AlCuGeS4 [I-4] by r2SCAN => NN Ge–S separation 2.24 Å, NN Al–S separation 2.26 Å, NN Cu–S separation 2.31 Å
La3PTe2 [C2/c] by r²SCAN+rVV10 => NN La–P separation 2.98 Å, NN La–Te separation 3.17 Å
PbCu(SO4)(OH)2 [P21/m] by r²SCAN+U+rVV10 => NN H–O separation 0.97 Å, NN S–O separation 1.47 Å, NN Cu–O separation 1.92 Å, NN Pb–O separation 2.35 Å
Co4ZrP2 [P42/mnm] by r2SCAN => NN Co–P separation 2.22 Å, NN Zr–P separation 2.71 Å
Al5Ni3 [C2/c] by r2SCAN => NN Ni–Al separation 2.43 Å
RbK2MoS4 [C2] by r²SCAN+rVV10 => NN Mo–S separation 2.23 Å, NN K–S separation 3.09 Å, NN Rb–S separation 3.23 Å
AgCaSrSi3 [Fmmm] by r2SCAN => shortest Si–Si distance 2.32 Å, NN Ag–Si separation 2.48 Å, NN Ca–Si separation 3.20 Å, NN Sr–Ag separation 3.31 Å
AlCoZr4 [I422] by r2SCAN => NN Co–Al separation 2.64 Å, NN Zr–Co separation 2.84 Å
KNbO3 [P4mm] by r2SCAN => NN Nb–O separation 1.85 Å, NN K–O separation 2.78 Å
SnNpLi2Cl8 [P-1] by r²SCAN+rVV10 => NN Li–Cl separation 2.33 Å, NN Np–Cl separation 2.58 Å, NN Sn–Cl separation 2.76 Å
IrCrO4 [I41md] by r²SCAN+U => NN Cr–O separation 1.93 Å, NN Ir–O separation 1.93 Å
CdAu3Rb4 [Pmm2] by r2SCAN => NN Au–Cd separation 2.79 Å, shortest Au–Au distance 2.92 Å, NN Rb–Au separation 3.47 Å
Gd2SiO7C [P-1] by r2SCAN => NN C–O separation 1.28 Å, NN Si–O separation 1.61 Å, NN Gd–O separation 2.29 Å
Np3PbCs4O12 [Im-3m] by r²SCAN+U => NN Np–O separation 1.91 Å, NN Pb–O separation 2.53 Å, NN Cs–O separation 3.13 Å
NaRbFrSb [P-3m1] by r²SCAN+rVV10 => NN Na–Sb separation 3.30 Å, NN Rb–Na separation 3.77 Å, NN Fr–Sb separation 3.93 Å
NiTl2I2Cl2 [Fmmm] by r²SCAN+U+rVV10 => NN Ni–Cl separation 2.29 Å, NN Ni–I separation 2.70 Å, NN Tl–Cl separation 3.24 Å
OsTlKCl6 [C2] by r²SCAN+rVV10 => NN Os–Cl separation 2.29 Å, NN K–Cl separation 3.05 Å, NN Tl–Cl separation 3.05 Å
Al4AgCu8 [Pmm2] by r2SCAN => NN Cu–Al separation 2.43 Å, shortest Cu–Cu distance 2.48 Å, NN Cu–Ag separation 2.51 Å
AgKIBr6 [P1] by r²SCAN+rVV10 => NN Ag–Br separation 2.53 Å, NN I–Br separation 2.69 Å, NN K–Br separation 3.18 Å
ordered Rb0.5K0.5NaS [P4mm] by r²SCAN+rVV10 => NN Na–S separation 2.79 Å, NN K–S separation 3.24 Å, NN Rb–S separation 3.25 Å
PdCu3Rb2F12 [R-3m] by r2SCAN => NN Cu–F separation 1.89 Å, NN Pd–F separation 1.93 Å, NN Rb–F separation 2.99 Å
GaAuTe2 [Ibam] by r²SCAN+rVV10 => NN Au–Te separation 2.60 Å, NN Ga–Te separation 2.65 Å
RhNi7 [Fm-3m] by r2SCAN => shortest Ni–Ni distance 2.50 Å, NN Ni–Rh separation 2.50 Å
Ir2AuTe4 [Fd-3m] by r²SCAN+rVV10 => NN Ir–Te separation 2.65 Å, NN Au–Te separation 2.69 Å
U3MnLi4Se8 [R-3m] by r2SCAN => NN Mn–Se separation 2.80 Å, NN Li–Se separation 2.82 Å, NN U–Se separation 2.89 Å
Zn5Ag2La [Immm] by r2SCAN => NN Ag–Zn separation 2.54 Å, NN La–Ag separation 3.30 Å
ZrTlKBr6 [P-31c] by r²SCAN+rVV10 => NN Zr–Br separation 2.63 Å, NN K–Br separation 3.24 Å, NN Tl–Br separation 3.26 Å
ordered Mg0.5Zn0.5Ga3 [P4/mmm] by r2SCAN => shortest Ga–Ga distance 2.88 Å, NN Zn–Ga separation 2.88 Å, NN Mg–Ga separation 2.89 Å
TaNaRbBr6 [P-31c] by r²SCAN+rVV10 => NN Ta–Br separation 2.57 Å, NN Na–Br separation 2.92 Å, NN Rb–Br separation 3.35 Å
copper(II) tetracyanidoborate [C2/m] by r²SCAN+rVV10 => NN C–N separation 1.15 Å, NN B–C separation 1.58 Å, NN Cu–N separation 1.96 Å
Bi2GaRb2Cs [Ibam] by r²SCAN+rVV10 => NN Ga–Bi separation 2.85 Å, NN Rb–Bi separation 3.58 Å, shortest Cs–Cs distance 3.77 Å
TiGaF6 [P-1] by r²SCAN+U => NN Ga–F separation 1.88 Å, NN Ti–F separation 1.95 Å